Crystal; Space group; Functional; Result
Na2GeSe3; P21/c; the study of doping limits (r²SCAN+rVV10, against HSE06's band edges); "n-type doping limit below the conduction-band bottom 0.82 eV; p-type doping limit above the valence-band top 0.33 eV; lower doping limit 0.33 eV"
LaBO3; Pnma; the study of doping limits (r²SCAN, against HSE06's band edges); n-type doping limit below the conduction-band bottom 1.23 eV
double perovskite NbInBa2O6; -; the study of doping limits (r²SCAN, against HSE06's band edges); "n-type doping limit below the conduction-band bottom 1.21 eV; p-type doping limit above the valence-band top 1.09 eV; lower doping limit 1.09 eV"
CdHfO3; Pnma; the study of doping limits (r²SCAN, against HSE06's band edges); "n-type doping limit below the conduction-band bottom 0.39 eV; p-type doping limit above the valence-band top 2.10 eV"
chalcopyrite ZnGeAs2; I-42d; the study of doping limits (r²SCAN, against HSE06's band edges); "n-type doping limit below the conduction-band bottom 0.032 eV; p-type doping limit above the valence-band top -0.39 eV"
In3AgSb2Te2; P-4m2; the study of doping limits (r²SCAN+rVV10, against HSE06's band edges); "n-type doping limit below the conduction-band bottom -0.27 eV; p-type doping limit above the valence-band top 0.18 eV"
Ge2As2Te5; P-3m1; the study of doping limits (r²SCAN+rVV10, against HSE06's band edges); "n-type doping limit below the conduction-band bottom 0.66 eV; p-type doping limit above the valence-band top -0.01 eV"
ordered Mg0.25Zn0.75Te; I-42m; the study of doping limits (r²SCAN+rVV10, against HSE06's band edges); "n-type doping limit below the conduction-band bottom 0.45 eV; p-type doping limit above the valence-band top -0.25 eV; lower doping limit -0.25 eV"
Cd4SiSe6; Cc; the study of doping limits (r²SCAN, against HSE06's band edges); n-type doping limit below the conduction-band bottom -0.30 eV
Ag2ZnSiSe4; I-4; the study of doping limits (r²SCAN, against HSE06's band edges); "n-type doping limit below the conduction-band bottom 0.731 eV; p-type doping limit above the valence-band top 0.24 eV"
Al4CdAs4S; R3m; the study of doping limits (r²SCAN, against HSE06's band edges); "n-type doping limit below the conduction-band bottom 0.56 eV; p-type doping limit above the valence-band top 0.46 eV; lower doping limit 0.46 eV"
beryllium tin antimonide BeSnSb2; I-42d; the study of doping limits (r²SCAN+rVV10, against HSE06's band edges); "n-type doping limit below the conduction-band bottom -0.14 eV; p-type doping limit above the valence-band top -0.35 eV"
ordered CuAlTe1.5S0.5; C2; the study of doping limits (r²SCAN+rVV10, against HSE06's band edges); "n-type doping limit below the conduction-band bottom 1.148 eV; p-type doping limit above the valence-band top -0.15 eV"
magnesium zinc nitride Mg2ZnN2; I4/mmm; the study of doping limits (r²SCAN, against HSE06's band edges); "n-type doping limit below the conduction-band bottom -0.84 eV; p-type doping limit above the valence-band top 0.09 eV; higher doping limit 0.09 eV"
Li4Ti11O24; P1; the study of doping limits (r²SCAN, against HSE06's band edges); "n-type doping limit below the conduction-band bottom 0.35 eV; p-type doping limit above the valence-band top 2.81 eV"
ordered Cd0.2Zn0.8S; P3m1; the study of doping limits (r²SCAN, against HSE06's band edges); n-type doping limit below the conduction-band bottom 0.17 eV